First-principles data

We ran PBEsol on BeCd2SSe2 [P3m1] and found that its formation energy is -0.4 eV per atom.
We ran HSE06+D3(BJ) on Cu2SbPS8 [C2] and found that its formation energy is -0.1 eV per atom.
We ran MACE-MPA-0 (machine-learned potential) on Sc2AsS [R-3m] and found that its formation energy is -1.6 eV per atom.
We ran HSE06 on intermetallic Ta2Ag [P4/nmm] and found that its formation energy is 0.1 eV per atom.
We ran TM on intermetallic Ca4In [I4/m] and found that its formation energy is -0.2 eV per atom.
We ran HSE06 on Sr2Ga3Al [Cm] and found that its formation energy is -0.5 eV per atom.
When wurtzite GaSb is calculated with PET-OMAD-S (machine-learned potential), the formation energy is -0.1 eV per atom. Experimentally, GaSb (cubic, F-43m) has a formation enthalpy of -42 kJ/mol.
When Hg2MnZnS2Se2 [P1] is calculated with OFR2 (remark: doubtful: it includes the strain energy of another functional's geometry), the formation energy is -0.5 eV per atom.